Calculated properties

## orthorhombic cadmium titanate (CdTiO3) in Pmc21
DFT-r2SCAN results
powder SHG coefficient: 12.3 pm/V
d_max for E(2ω) ∥ E(ω): 19.4 pm/V
Miller's delta: 0.088 pm/V